Simulation summary

trigonal Cr3O in P-31c (uniaxial strain ε = +2.4% along [0001]) was studied in DFT-PBEsol, where its electronic density of states near the Fermi level (within about 0.4 eV) equals 1.150 states/eV per atom and its ΔE vs. the undeformed cell equals 3.158 meV/atom. A sheet of BiOCl was studied in DFT (r2SCAN), where its electron affinity (EA) equals 4.4 eV. monoclinic Zr2Mo5CrN8 in P2/m ((001)-plane biaxial strain: +2.4%) was studied in DFT-PBEsol, where its electronic density of states near the Fermi level (within about 0.4 eV) equals 0.471 states/eV per atom, its spin polarisation near the Fermi level equals 1.51 % and its mean in-plane stress σ_∥ (positive = tensile) equals 12.15 GPa. Within DFT-PBE, cubic MoO3 is found to have a minimum optical phonon frequency ω_min at the Γ point (imaginary modes negative) of -400.4 cm-1. cubic ordered In0.75Ga0.25P in P-43m was studied in DFT-PBE, where its crystallographic density D_x equals 4.476 g/cm³, its mean nearest-neighbor separation equals 2.477 Å, its a-axis length equals 5.844 Å and its average distance from the In site to its 4 nearest neighbors equals 2.569 Å. hexagonal GaB5N3P3 in P-6m2 (at 1.5 gigapascals) was studied in rev-vdW-DF2, where its volume change equals -4.597 %. Within DFT-PBEsol, cubic K2CuBiI6 in Fm-3m is found to have a formation energy per atom of -0.9 eV/atom. monoclinic Co2WMoO8 in P2 was studied in DFT-PBE, where its formation energy per atom equals -1.6 eV/atom.